Calculated properties

formula; space group; theory; remark; formation energy [eV per atom]
rhombohedral AlLaPAs; R3m, #160; MS1; -; -0.80
RbLiBr2; P4/nmm; DFT (PBEsol); -; -1.76
Cd4ZnS5; R3m; DFT (r2SCAN); -; -0.84
monoclinic AgBaI3; C2/m, #12; DFT (r2SCAN); -; -1.49
monoclinic ZnCuY; C2/m, #12; r2SCAN+rVV10; -; -0.35
monoclinic GaIn2Co6Sc3; C2/m, #12; hybrid DFT (HSE06); -; -0.04
Sr2MgS3; P-3m1; DFT-LDA; -; -2.02
InB3P2Sb2; C2; DFT (r2SCAN); -; 0.16
monoclinic Y6As2PSb3; C2/m, #12; hybrid DFT (HSE06); -; -1.59
tetragonal BiTlLi2O4; I-42m, #121; DFT-LDA; doubtful: it includes the strain energy of another functional's geometry; -1.56
rhombohedral aluminum monoxycarbide (Al2CO); R-3m, #166; hybrid DFT (HSE06); -; -1.36
tetragonal ZnAgCa2; P4/mmm, #123; r2SCAN+SOC; -; -0.24
tetragonal Au2Hf; I4/mmm, #139; MACE-MPA-0 (machine-learned potential); -; -0.57
tetragonal In2WTi5; I4/mmm, #139; PET-OMat-S (machine-learned potential); -; -0.15
rhombohedral InY3S6; R3, #146; WC; -; -1.73
rhombohedral MgCd6S7; R3m, #160; DFT (PBEsol); -; -0.75
orthorhombic RuW2; Cmmm, #65; hybrid DFT (HSE06); doubtful: it includes the strain energy of another functional's geometry; 0.20
BaAg2P2; I4/mmm; DFT (PBEsol); -; -0.50
trigonal BAl5N4P2; P3m1, #156; hybrid DFT (HSE06); doubtful: it includes the strain energy of another functional's geometry; -0.99
triclinic Ga5Al3Sr2S14; P1, #1; SevenNet-l3i5 (machine-learned potential); -; -1.06
tetragonal RuCrZrTi; P4mm, #99; rev-vdW-DF2; doubtful: it includes the strain energy of another functional's geometry; -0.24
monoclinic ordered Mg0.25Zn0.75S; C2/m, #12; r2SCAN+rVV10+SOC; -; -0.99
Rh2PtAl3; P4/mmm; rMS-RPBEl; doubtful: it includes the strain energy of another functional's geometry; -1.10
orthorhombic AuRb2Cs2I3; Cmmm, #65; DFT (r2SCAN); -; -1.47
orthorhombic CuSiS3; Pmma, #51; PBEsol+D3(BJ); doubtful: it includes the strain energy of another functional's geometry; -0.42
hexagonal Ca3Na3AsSb2; P-62m, #189; MS1; -; -0.83
trigonal Zr2HfS3Se3; P3m1, #156; HSE06+D3(BJ); -; -1.71
Li2ThGeSe2S2; P2/m; DFT (r2SCAN); -; -1.35
Hf3ZrN4; Pmm2; PET-OMAD-S (machine-learned potential); -; -1.92
La3Ni2O6; I4/mmm; DFT (r2SCAN); -; -2.76
tetragonal In4P2AsSb; P-4m2, #115; PET-OMAD-S (machine-learned potential); -; -0.14
AgAu5In; Cm; vdW-DF2; -; -0.06